Calculated properties

TM predicts that LaScNi2Sn2 (C2/m, No. 12) has a density of states within about 0.4 eV of the Fermi energy of 0.603 states/eV per atom.

EAM (force field) predicts that a (1 0 0) slab of AuAg (Pmma, No. 51) (11.9 Å thick layer) has an E_surf of 0.95 J m⁻².

MACE-MPA-0 (machine-learned potential) predicts that a Cl dopant on a S site (ClS) (site 3 of 3) in La3TiAlS7 (P63, No. 173) (1-in-14 replacement) (remark: doubtful: it relaxed to a cell whose proportions differ from the given one's by over 8%) has a substitution energy of -0.04 eV.

TM gives SiGe (P4122) a calculated width of the largest electronic gap close to EF of 0.404 eV and a calculated electronic gap between occupied and empty levels of 0.404 eV. Experiment gives Si0.5Ge0.5 (alloy, amorphous) an optical gap of 1.45 eV (film, hydrogenated a-Si,Ge:H, about 50 at.% Ge, glow discharge, Tauc plot).

PET-OMat-S (machine-learned potential) predicts that ZrNi2Si2 (P4/nmm, No. 129) has a G_Hill of 59.98 GPa, a Hill-averaged Young's modulus of 160.8 GPa, a stiffness matrix element C11 of 237.2 GPa, a stiffness matrix element C12 of 103.0 GPa, a stiffness matrix element C13 of 155.9 GPa and a stiffness matrix element C33 of 207.3 GPa.

r2SCAN gives In2GaAlN4 (P-42m) a lattice parameter a of 4.688 Å and a unit cell dimension c of 4.758 Å.

r2SCAN+SOC predicts that Ti4NbGa3 (I4/mmm, No. 139) has a density of states within about 0.2 eV of the Fermi energy of 0.440 states/eV per atom.

HSE06 predicts that a Nb dopant on a Sc site (NbSc) (16-fold site) in Sc3Pt7Si4 (P-1, No. 2) (1-in-6 replacement) has a density of states within about 0.4 eV of the Fermi energy of 0.359 states/eV per atom.

HSE06+D3(BJ) predicts that a Sb dopant on a Te site (SbTe) in Mo2ReS5Te (Cm, No. 8) (1-in-4 replacement) (remark: doubtful: it includes the strain energy of another functional's geometry) has a substitution energy of -0.40 eV.

PBEsol predicts that TaMn4Cr (Amm2, No. 38) has a net spin moment of 0.46 μ_B/atom.

r2SCAN gives Se substituting for Br in Rb2CdCl2Br2 (I4/mmm) (1 in 10) a net μ_spin per cell of 1 Bohr magnetons and a highest spin moment of any atom of 0.639 Bohr magnetons.

LDA gives a (1 1 0) slab of CaScZnGa (F-43m, No. 216) (9.7 Å thick layer) a density of states within about 0.2 eV of the Fermi energy of 0.752 states/eV per atom.

MACE-MPA-0 (machine-learned potential) gives a (1 0 0) slab of Ni3CuAl2 (Cmmm, No. 65) (5.2 Å thick layer) an E_surf of 2.10 J m⁻².

r2SCAN gives the (100) surface of La2Sc2Ge2N (I4/mmm) (8.7 Å film) an E_surf of 1.34 J m⁻².

r2SCAN gives a (10-11) slab of Sr4Te3 (R-3m, No. 166) (11.9 Å thick layer) an E_surf of 0.77 J m⁻².

MACE-MPA-0 (machine-learned potential) predicts that a (1 1 0) slab of Cd2ZnSe3 (Cmc21, No. 36) (12.3 Å thick layer) has an E_surf of 0.24 J m⁻².